| compound | space group | system | method | remark | result |
|---|---|---|---|---|---|
| *MoOCl3 → *MoCl3 + *O on C2H5*-precovered Mo(110), 3.6 C2H5* nm⁻² | - | supercell area of 1.12 nm² | harmonic transition-state theory on rev-vdW-DF2 | this method missed its lab check on clean surfaces' barriers; it may split as it lands; the layer rearranges into a higher form than its reference, and a lower one may exist; only an estimate, as no saddle converged; may be too fast, as any rise to the separated fragments isn't counted | log10 of the forward rate constant in s⁻¹ (200 °C) 9.5; log10 of the forward rate constant in s⁻¹ (300 °C) 10.1; log10 of the forward rate constant in s⁻¹ (400 °C) 10.4 |
| monoclinic HfO2 | P21/c, monoclinic | lithium interstitial defect paired with tin substituting for hafnium (Li_i–Sn_Hf), charge 0, spin 1/2, about C1 symmetry, nucleus: O with 2 Hf at 2.03 to 2.13 Å, 1 Sn at 2.14 Å and 1 Li at 2.22 Å, 2.14 Å from the atom with the most spin | DD-PBE0 on HSE06 geometries | this charge is never the stable one; the sign means little, as η is near 1 | quadrupole coupling eQVzz/h of ¹⁷O 1.87 MHz |
| initially bare TiN(100), after adding 8.4 Cl per nm² | - | one impact of a neutral 50 eV Ar atom, at normal incidence, aiming point 0.1 Å from the highest-lying atom (Cl), impact line 0.10 Å from Cl 2.2 Å higher than the top and 0.10 Å from Ti at the top, slab temperature 0 K | PBEsol on r²SCAN geometries | not checked against measurements; an atom too slow to escape was removed all the same; one trajectory, not a mean | lasting energy change (of the relaxed slab and whatever left it, at rest, over the untouched slab and the free projectile) 2.96 eV |
| adsorbed SiH(CH3)3 → adsorbed Si(CH3)3 + adsorbed H on Ru(0001) bearing 3.1 Me-amd ligands per nm² | - | 1.59 nm² cell, Me-amd: N,N'-dimethylacetamidinate | harmonic transition-state theory on r²SCAN+rVV10//rev-vdW-DF2 | the same calculation in rev-vdW-DF2 missed its lab check on clean surfaces' barriers; the barrier may be too high, as the path starts above the reactants' lowest state; may be too fast, as any rise to the separated fragments isn't counted | log10 of the forward rate constant in s⁻¹ (200 °C) 0.2; log10 of the forward rate constant in s⁻¹ (300 °C) 1.9; log10 of the forward rate constant in s⁻¹ (400 °C) 3.0; log10 of the reaction probability per collision from the gas (300 °C, if the layer doesn't block it) -10.6 |
| HfO2 layer on the (001) surface of silicon | - | Hf atom (bonded to 6 O at 1.99 to 2.52 Å; 2.8 Å from the defect's centre; 2.7 Å into the amorphous HfO2 from the interface) at an O vacancy (charge +2; 2.7 Å into the amorphous HfO2 from the interface) in a stack | HSE06 | one small model of the interface; includes a wider rearrangement of the stack; atoms move off their sites | intrinsic-atomic-orbital (IAO) charge of Hf (ground state) 1.55 e |
| I/Ir(100) with 3.4 I atoms nm⁻² adsorbed on the originally clean surface | - | 1.18 nm² supercell | r²SCAN+rVV10 | from a provisional projection | mean ICOHP of the intact back bonds to Ir before the modification (surface Ir bonded to 1 I of the added atoms) -1.62 eV; mean ICOHP of the intact back bonds to Ir after the modification (surface Ir bonded to 1 I of the added atoms) -1.56 eV |
| the aqueous cleavage of the Si-N bond of SiF3-NHSiF3 (a cluster model of silicon nitride) by HF2⁻ | - | 3 further explicit waters, etchant at 1 mol/L, associative path | ωB97M-V/SMD//B3LYP-D4 | this method missed its lab check | Gibbs energy of the fourth transition state relative to the separated reactants (2 H transfers, 25 °C) -13.6 kJ/mol; Gibbs energy of the fifth transition state relative to the separated reactants (H transfer, 25 °C) -46.7 kJ/mol; Gibbs energy of the fifth intermediate relative to the separated reactants (adduct, 25 °C) -51.0 kJ/mol; Gibbs energy of the sixth transition state relative to the separated reactants (Si-N breaks, 25 °C) -46.0 kJ/mol; Gibbs energy of the product complex relative to the separated reactants (25 °C) -96.7 kJ/mol |
| Y-substituted polar orthorhombic ZrO2 with Y on 12.5% of cation sites and 3.12% of the O sites vacant to compensate it | - | +2% biaxial strain relative to the polar phase's (001) plane, lowest-energy orientation for this phase, one Zr28Y4O62 SQS cell | r²SCAN+rVV10 | not checked against measurements | shortest edge of the pseudocubic cell 5.044 Å; middle edge of the pseudocubic cell 5.203 Å; longest edge of the pseudocubic cell 5.388 Å |
| H loss from cyclo[CH2CH2CH2CH2CHCH]* to the surface, giving cyclo[CH2CH2CH2CHCHCH]* + H*, on Pt(111) | - | - | RPBE//rev-vdW-DF2 | not checked against measurements | reaction energy (each species adsorbed separately) 0.07 eV |
| IrCl(CO)3 adsorbed on Si-terminated IrSi(011) (b < a < c) precovered with 10.2 H nm⁻² | - | supercell area of 1.57 nm² | RPBE//rev-vdW-DF2 | the same calculation in rev-vdW-DF2 missed its lab check on clean surfaces; the layer rearranges into a higher form than its reference, and a lower one may exist | adsorption energy (negative if bound) -0.49 eV |
| amorphous In-Ga-Zn oxide (In:Ga:Zn = 1:1:4) | - | Zn atom (bonded to 4 O; 2.43 Å from the defect) at interstitial H (charge +1; as a hydroxyl; nearest metals Zn at 2.4 Å, In at 2.5 Å, Zn at 2.5 Å, In at 2.6 Å and Zn at 2.7 Å) | r2SCAN | such values missed their lab check; a learned potential made the glass; includes a lasting rearrangement of the glass | quadrupole coupling C_Q of ⁶⁷Zn 22.3 MHz; field-gradient asymmetry η 0.23 |
| displacement of 3 H2O from [Ge(H2O)4]²⁺(aq) by C3H2O4²⁻(aq) to form [Ge(C3H2O4)(H2O)](aq) | - | ligand, in any protonation state: malonate | LC-ωPBE-D3(BJ)/SMD//B3LYP-D4 with no outer waters | the same calculation in ωB97M-V/SMD missed its lab check; the method's mean absolute error on like measurements is 10.4 log units | log10 of the binding constant at 25 °C 30.5 |
| GeS2 glass | - | one HF molecule, at rest in the lowest-energy site of one cell, centered 3.19 Å from the nearest atom of the pristine glass, shortest contact H–S 2.21 Å | r²SCAN+rVV10 | a learned potential made the glass | Bader charge of the molecule -0.07 e; bond length in the molecule 0.952 Å; largest displacement of an atom of the glass 0.09 Å; strain energy of the glass 0.02 eV |
| surface reaction CH3C(C)CH3_ads → CH3C(C)CH2_ads + H_ads on RuAl(110), Al/Ru termination | - | - | r²SCAN+rVV10//rev-vdW-DF2 | not checked against measurements; the slab's lower magnetic state isn't used | reaction energy (each species adsorbed separately) -0.42 eV |
| a-InGaZnO (In:Ga:Zn = 10:1:1) | - | O atom (bonded to 4 In; 3.35 Å from the defect) at an O vacancy (charge 0; the missing O was bonded to 3 In and 1 Ga; nearest metals Ga at 1.7 Å, In at 1.9 Å, In at 2.4 Å, In at 2.9 Å and In at 3.5 Å) | r2SCAN | not checked against measurements; a learned potential made the glass; with the core hole its sign may differ | initial-state O 1s binding-energy shift (relative to its element's mean in the defect-free film) 0.35 eV; initial-state O 1s binding-energy shift (relative to the same atom without the defect) 0.03 eV |
| hexagonal GaN | - | manganese substituting for gallium paired with aluminum substituting for gallium (Mn_Ga–Al_Ga), charge 0, spin 2, about Cs symmetry, nucleus: Ga with 4 N at 1.94 to 1.95 Å, 3.2 Å from the atom with the most spin, mean of 2 alike | HSE06 | - | net spin on the atom (in its Voronoi cell) 0.010 electrons; net s spin on the atom (in its PAW sphere) 0.004 electrons; net p spin on the atom (in its PAW sphere) 0.007 electrons; net d spin on the atom (in its PAW sphere) 0.001 electrons |
| ordered Hf0.5Zr0.5O2 | Pc, monoclinic | nitrogen interstitial defect (N_i), net magnetization 1 μB (q = +4), 0 μB (q = +3), metastable geometry for q = +4 | DD-r²SCAN | one charge is never the lowest (negative U); the host itself traps this carrier about as well | transition level above valence band (+4/+3) 0.58 eV; transition level below conduction band (+4/+3) 5.75 eV |
| isolated V adatom on Rh(110) | - | - | transition-state theory on RPBE with PBEsol's prefactor | the same calculation in r2SCAN+rVV10 missed its lab check on barriers; the adatom is metastable, as it's lower once it enters or rearranges the surface; functionals disagree on its spin; the prefactor is assumed, and may be tenfold off | rate per path of exchange with a surface atom (25 °C) 4e+09 s⁻¹; rate per path of exchange with a surface atom (100 °C) 1.3e+10 s⁻¹; rate per path of exchange with a surface atom (250 °C) 5.1e+10 s⁻¹ |
| 2H-AlN | - | zirconium substituting for aluminum paired with sulfur substituting for nitrogen (Zr_Al–S_N), charge +1, spin 1/2, about Cs symmetry, nucleus: Al with 4 N at 1.86 to 1.90 Å, 3.23 Å from the atom with the most spin, mean of 2 alike | r²SCAN on HSE06 geometries | the sign means little, as η is near 1 | quadrupole coupling eQVzz/h of ²⁷Al -2.84 MHz |
| HfO2 on Al2O3 (both amorphous) | - | added F atom (bonded to 1 Al at 1.91 Å and 1 Hf at 2.12 Å with an angle of 139°; 0.1 Å into the amorphous Al2O3 from the interface) at an O vacancy with added F (charge +1; 0.1 Å into the amorphous Al2O3 from the interface) in a stack | HSE06 ΔSCF | atoms' shifts narrowly missed their lab check; one small model of the interface; includes a wider rearrangement of the stack; atoms move off their sites | core-level F 1s binding energy (on a scale that puts the mean O 1s line of the amorphous Al2O3 at 531 eV, calibrated to one measured line of each element) 685.17 eV |
| cubic Mo3Si | Pm-3n, cubic | yttrium substituting for silicon (Y_Si), chemical potentials bounded by the elemental phases or spontaneous vacancy formation, competing compounds not considered | r2SCAN | not checked against measurements | solution energy (Mo-rich, Y from bulk Y) 3.22 eV; solution energy (Si-rich, Y from bulk Y) 4.55 eV |
| GaF3(01-12) (5-fold-coordinated site) | - | ligand transfer F* + Ga(CH3)3 → CH3* + GaF(CH3)2, which hands CH3 to a top Ga atom (originally bonded to 5 F), 2.01 nm² supercell | RPBE//r²SCAN+rVV10 | not checked against measurements | reaction energy (from the separated reactants to the separated products) 0.24 eV; reaction energy (from the separated reactants to the adsorbed products, before desorption) -0.80 eV; desorption energy of the gaseous product 1.03 eV |
| α-cristobalite SiO2(101) with single silanols (one OH per surface Si) at 4.9 per nm² | - | reaction O-H* + VOCl3 → O-VCl3(OH)* (addition across a double bond), 1.63 nm² supercell | transition-state theory on r²SCAN+rVV10 | not checked against measurements; a lower path may exist | log10 of the rate of crossing the barrier in s⁻¹ (from the gas at 1 Torr, per free site, 100 °C) -6.8; log10 of the rate of crossing the barrier in s⁻¹ (from the gas at 1 Torr, per free site, 200 °C) -5.4; log10 of the rate of crossing the barrier in s⁻¹ (from the gas at 1 Torr, per free site, 300 °C) -4.4; log10 of the rate of crossing the barrier in s⁻¹ (from the gas at 1 Torr, per free site, 400 °C) -3.8; log10 of the rate constant of crossing the barrier in s⁻¹ (from the adsorbed state, 100 °C) -0.7; log10 of the rate constant of crossing the barrier in s⁻¹ (from the adsorbed state, 200 °C) 1.9 |
| monoclinic InGaZnO4 | P2/m, monoclinic | nitrogen substituting for oxygen paired with magnesium substituting for zinc (N_O–Mg_Zn), cation-ordered structure, O site coordinated by 2 Ga + 2 Zn (mean distance 2.03 Å), total magnetic moment 1 μB for q = 0 and 0 μB for q = -1 | HISS | the pair isn't bound at some charges; this method missed its lab check | transition level above valence band (0/-1) 2.71 eV; transition level below conduction band (0/-1) 1.33 eV |
| a 3-atom Au cluster on bare rutile TiO2(110) | - | lowest heaped or upright form | r²SCAN+rVV10 | depends on the slab's thickness | shortest Au-Au distance within the cluster 2.55 Å; shortest distance to a surface O atom 2.10 Å; net Bader charge on the cluster 0.55 e; net Hirshfeld spin moment on the cluster 0.0 μB; adhesion energy against the free cluster frozen in this shape (positive if bound) 2.94 eV |
| NH2/OH/NH-terminated a-Si2N2O (1.7, 3.4 and 3.4 groups/nm², respectively) | - | etch step (*NH)(*O)Si(OH)2 + H2O(g) → (*NH)Si(OH)3 + *OH (H2O breaking the Si-O back bond, with a neighbouring group of the surface as the proton's relay; once the site has reacted with 1 H2O), initial d(Si-O) = 1.62, 1.63, 1.66 Å and d(Si-N) = 1.71 Å at the reacting Si, 1.66 Å bond broken, cell area 1.18 nm² | r²SCAN+rVV10 | its edge-sharing tetrahedra may be unusually reactive; one patch of a glass that a learned potential made; one site of one small amorphous model; the surface is metastable, as it has a lower form | calculated gap of the thin slab with its surface states (with the products adsorbed) 4.34 eV |
| ZnSnO3 glass | - | reaction Zn-O + H2 → Zn-H + H-O of one molecule with one Zn-O bond, at a representative 2.07 Å Zn–O bond, attacked Zn coordinated by 4 O, leaving O by 3 Zn and 1 Sn at 80°, 109° and 125° to the bond | r²SCAN+rVV10 | a learned potential made the glass; other bonds change too; reducing the cations instead may be far more favourable; the energy may include a settling of the glass | zero-point correction to the reaction energy (from the free gas and the empty glass) 0.21 eV |
| 4H-polytype SiC(0001) carrying one OH on every surface Si atom | - | reaction O-H* + AlMe3 → O-AlMe2* + CH4 (first ligand exchange), cell area 0.98 nm² | transition-state theory on HSE06-D3(BJ)//r²SCAN+rVV10 | r2SCAN+rVV10 missed its lab check on barriers; a lower path may exist; on the hexagonally stacked one of this polytype's two terraces | log10 of the rate of crossing the barrier in s⁻¹ (from the gas at 1 Torr, per free site, 100 °C) 2.5; log10 of the rate of crossing the barrier in s⁻¹ (from the gas at 1 Torr, per free site, 200 °C) 1.7; log10 of the rate of crossing the barrier in s⁻¹ (from the gas at 1 Torr, per free site, 300 °C) 1.2; log10 of the rate of crossing the barrier in s⁻¹ (from the gas at 1 Torr, per free site, 400 °C) 0.8; log10 of the rate constant of crossing the barrier in s⁻¹ (from the adsorbed state, 100 °C) 6.1; log10 of the rate constant of crossing the barrier in s⁻¹ (from the adsorbed state, 200 °C) 7.4 |
| rhombohedral Bi3SbTe6 | R-3m, rhombohedral | tantalum interstitial defect (Ta_i), ordered phase of the alloy | r²SCAN+rVV10 | the spin is unsure; a lower state may be missing | unpaired electrons (charge +5) 0.0; unpaired electrons (charge +1) 2; local moment on the Ta atom (charge +1, in its PAW sphere) 0.92 μB |
| a-InGaZnO (In:Ga:Zn = 1:3:6) | - | O atom (bonded to 1 Ga and 2 Zn; 3.30 Å from the defect) at an O vacancy (charge 0; the missing O was bonded to 1 Ga and 3 Zn; nearest metals Ga at 1.6 Å, Zn at 1.7 Å, Zn at 1.8 Å, Zn at 2.7 Å and Zn at 3.0 Å) | r2SCAN | not checked against measurements; a learned potential made the glass; with the core hole its sign may differ | initial-state O 1s binding-energy shift (relative to its element's mean in the defect-free film) -0.28 eV; initial-state O 1s binding-energy shift (relative to the same atom without the defect) -0.04 eV |
| Al2O3(1-102) (α phase) with a hydroxylated surface of 4.1 terminal and 4.1 bridging OH per square nanometre | - | etch step *Al + *OH + HCl(g) + H2O(g) → *Al-Cl + H2O(g) + H2O(g) (HCl turning OH into H2O, with H2O as the proton's relay), cell area 1.22 nm² | r²SCAN+rVV10 | not checked against measurements; the path is probably at a poor site | reaction energy (from the separated reactants to the separated products) -0.01 eV; reaction energy (from the separated reactants to the adsorbed products, before desorption) -2.33 eV |
| clean (-111)-oriented monoclinic ZrO2 surface | - | N atom (bonded to 2 C and Ta, and to Zr of the surface; one of 2 alike) of intact adsorbed Ta(NMe2)5, coverage = 0.75/nm2 | HSE06 ΔSCF on r²SCAN+rVV10 geometries | not checked against measurements; partly dissociated, with a bond stretched by over 18% | core-level N 1s binding-energy shift (relative to N bonded to 2 C and Ta in gaseous Ta(NMe2)5, a mean over 5 such atoms) -0.22 eV |